r²SCAN+rVV10 predicts that a ferroelectric o-phase (Pca21) ZrO2 (001) layer between two grounded Ti-terminated TiN (111) contacts (8 cation planes thick, rock-salt TiN strained to fit the film, abrupt single-domain model, polarization counted from cubic fluorite, with 1/2 O removed for each outermost cation at its top interface, polarized away from the top interface, planes counted from the interface that the polarization points away from) (remark: not checked against measurements) has an average Bader charge of the cations in cation plane 1 of 1.96 e, an average Bader charge of the cations in cation plane 2 of 2.67 e, an average Bader charge of the cations in cation plane 3 of 2.68 e, an average Bader charge of the cations in cation plane 4 of 2.68 e, an average Bader charge of the cations in cation plane 5 of 2.68 e and an average Bader charge of the cations in cation plane 6 of 2.68 e.

r²SCAN+rVV10 predicts that a wurtzite Al0.67Sc0.33N(0001) capacitor with short-circuited Pt(111) electrodes (8 cation planes thick, ordered alloy with zigzag chains of the rarer cation, fcc Pt strained to fit the film, abrupt single-domain model, with W in place of the metal of the electrode's first plane at its top interface, polarized toward the top interface, planes counted from the interface that the polarization points away from) (remark: not checked against measurements; an electrode reconstructed) has an average Bader charge of the cations in cation plane 1 of 2.23 e, an average Bader charge of the cations in cation plane 2 of 2.23 e, an average Bader charge of the cations in cation plane 3 of 2.23 e, an average Bader charge of the cations in cation plane 4 of 2.23 e, an average Bader charge of the cations in cation plane 5 of 2.23 e and an average Bader charge of the cations in cation plane 6 of 2.23 e.

r²SCAN+rVV10 gives a shorted capacitor of polar (Pca21) Hf0.5Zr0.5O2 (001) between Mo(110) electrodes (8 cation planes thick, ordered alloy, bcc Mo strained to fit the film, abrupt single-domain model, polarization counted from cubic fluorite, with Nb in place of the metal of the electrode's first plane at its top interface, polarized toward the top interface, planes counted from the interface that the polarization points away from) (remark: not checked against measurements) an average Bader charge of the cations in cation plane 1 of 2.44 e, an average Bader charge of the cations in cation plane 2 of 2.67 e, an average Bader charge of the cations in cation plane 3 of 2.67 e, an average Bader charge of the cations in cation plane 4 of 2.67 e, an average Bader charge of the cations in cation plane 5 of 2.67 e and an average Bader charge of the cations in cation plane 6 of 2.67 e.

r²SCAN+rVV10 predicts that (111)-oriented polar orthorhombic ZrO2 (space group Pca2_1) between short-circuited (0001)-oriented ruthenium electrodes (6 cation planes thick, hcp Ru strained to fit the film, abrupt single-domain model, polarization counted from cubic fluorite, polarized from bottom to top, with one O vacancy just above cation plane 4 from the bottom (by its place in the cubic fluorite), on a site that is threefold in the bulk, one per 46 Å², neutral cell, planes counted from the interface that the polarization points away from) (remark: not checked against measurements) has an average Bader charge of the cations in cation plane 1 of 2.57 e, an average Bader charge of the cations in cation plane 2 of 2.68 e, an average Bader charge of the cations in cation plane 3 of 2.68 e, an average Bader charge of the cations in cation plane 4 of 2.57 e, an average Bader charge of the cations in cation plane 5 of 2.65 e and an average Bader charge of the cations in cation plane 6 of 2.47 e.

r²SCAN+rVV10 gives a shorted capacitor of polar (Pca21) Hf0.5Zr0.5O2 (111) between Pt(111) electrodes (6 cation planes thick, ordered alloy, fcc Pt strained to fit the film, abrupt single-domain model, polarization counted from cubic fluorite, polarized from bottom to top, with one O vacancy just above cation plane 4 from the bottom (by its place in the cubic fluorite), on a site that is threefold in the bulk, one per 45 Å², neutral cell, planes counted from the interface that the polarization points away from) (remark: not checked against measurements; an electrode reconstructed; the defect may be spread over several sites) an average Bader charge of the cations in cation plane 1 of 2.59 e, an average Bader charge of the cations in cation plane 2 of 2.67 e, an average Bader charge of the cations in cation plane 3 of 2.68 e, an average Bader charge of the cations in cation plane 4 of 2.67 e, an average Bader charge of the cations in cation plane 5 of 2.67 e and an average Bader charge of the cations in cation plane 6 of 2.57 e.

r²SCAN+rVV10 predicts that a wurtzite Al0.67Sc0.33N(0001) capacitor with short-circuited Mo(110) electrodes (8 cation planes thick, ordered alloy with zigzag chains of the rarer cation, bcc Mo strained to fit the film, single domain, with Mg in place of all the outermost cations at its top interface, polarized toward the top interface, planes counted from the interface that the polarization points away from) (remark: not checked against measurements; an interface reacted) has an average Bader charge of the cations in cation plane 1 of 2.20 e, an average Bader charge of the cations in cation plane 2 of 2.24 e, an average Bader charge of the cations in cation plane 3 of 2.24 e, an average Bader charge of the cations in cation plane 4 of 2.24 e, an average Bader charge of the cations in cation plane 5 of 2.24 e and an average Bader charge of the cations in cation plane 6 of 2.23 e.

r²SCAN+rVV10 predicts that the short-circuited Ag/PbZr0.5Ti0.5O3/Ag heterostructure (tetragonal P4mm film, all layers (001)-oriented) (16 cation planes thick, ending in (Zr,Ti)O2 below and PbO above, ordered alloy, fcc Ag strained to fit the film, single domain, polarized away from the top interface, planes counted from the interface that the polarization points away from) (remark: not checked against measurements; an interface reacted) has an average Bader charge of the cations in cation plane 1 of 1.30 e, an average Bader charge of the cations in cation plane 2 of 2.44 e, an average Bader charge of the cations in cation plane 3 of 1.40 e, an average Bader charge of the cations in cation plane 4 of 2.46 e, an average Bader charge of the cations in cation plane 5 of 1.40 e and an average Bader charge of the cations in cation plane 6 of 2.46 e.

r²SCAN+rVV10 predicts that a short-circuited metal-insulator-metal stack of hexagonal wurtzite GaN(0001) with RuO2-terminated SrRuO3(001) on both sides (8 cation planes thick, cubic perovskite SrRuO3 strained to fit the film, single domain, planes counted from the interface that the polarization points away from) (remark: not checked against measurements; an electrode reconstructed; an interface reacted) has an average Bader charge of the cations in cation plane 1 of 1.64 e, an average Bader charge of the cations in cation plane 2 of 1.62 e, an average Bader charge of the cations in cation plane 3 of 1.62 e, an average Bader charge of the cations in cation plane 4 of 1.62 e, an average Bader charge of the cations in cation plane 5 of 1.62 e and an average Bader charge of the cations in cation plane 6 of 1.62 e.

r²SCAN+rVV10 gives a wurtzite AlN(0001) capacitor with short-circuited Ag(001) electrodes (8 cation planes thick, fcc Ag strained to fit the film, abrupt single-domain model, planes counted from the interface that the polarization points away from) (remark: not checked against measurements; the electrode is strained by up to 7.0%; an electrode reconstructed) an average Bader charge of the cations in cation plane 1 of 2.39 e, an average Bader charge of the cations in cation plane 2 of 2.40 e, an average Bader charge of the cations in cation plane 3 of 2.40 e, an average Bader charge of the cations in cation plane 4 of 2.40 e, an average Bader charge of the cations in cation plane 5 of 2.40 e and an average Bader charge of the cations in cation plane 6 of 2.40 e.

r²SCAN+rVV10 gives a shorted capacitor of polar (Pca21) Hf0.5Zr0.5O2 (001) between RuAl(110) electrodes (8 cation planes thick, ordered alloy, CsCl-type RuAl strained to fit the film, abrupt single-domain model, polarization counted from cubic fluorite, with 1/2 O removed for each outermost cation at its top interface, polarized away from the top interface, planes counted from the interface that the polarization points away from) (remark: not checked against measurements) an average Bader charge of the cations in cation plane 1 of 2.36 e, an average Bader charge of the cations in cation plane 2 of 2.67 e, an average Bader charge of the cations in cation plane 3 of 2.67 e, an average Bader charge of the cations in cation plane 4 of 2.67 e, an average Bader charge of the cations in cation plane 5 of 2.67 e and an average Bader charge of the cations in cation plane 6 of 2.67 e.

r²SCAN+rVV10 gives the short-circuited Fe/BaTiO3/Fe heterostructure (tetragonal P4mm film, all layers (001)-oriented) (16 cation planes thick, ending in TiO2 below and BaO above, bcc Fe strained to fit the film, abrupt single-domain model, polarized away from the top interface, planes counted from the interface that the polarization points away from) (remark: not checked against measurements) an average Bader charge of the cations in cation plane 1 of 1.45 e, an average Bader charge of the cations in cation plane 2 of 2.27 e, an average Bader charge of the cations in cation plane 3 of 1.56 e, an average Bader charge of the cations in cation plane 4 of 2.28 e, an average Bader charge of the cations in cation plane 5 of 1.56 e and an average Bader charge of the cations in cation plane 6 of 2.29 e.

r²SCAN+rVV10 gives a shorted capacitor of wurtzite GaN (0001) between IrO2-ended SrIrO3(001) electrodes (8 cation planes thick, cubic perovskite SrIrO3 strained to fit the film, single domain, planes counted from the interface that the polarization points away from) (remark: not checked against measurements; an electrode reconstructed; an interface reacted) an average Bader charge of the cations in cation plane 1 of 1.64 e, an average Bader charge of the cations in cation plane 2 of 1.61 e, an average Bader charge of the cations in cation plane 3 of 1.62 e, an average Bader charge of the cations in cation plane 4 of 1.62 e, an average Bader charge of the cations in cation plane 5 of 1.62 e and an average Bader charge of the cations in cation plane 6 of 1.62 e.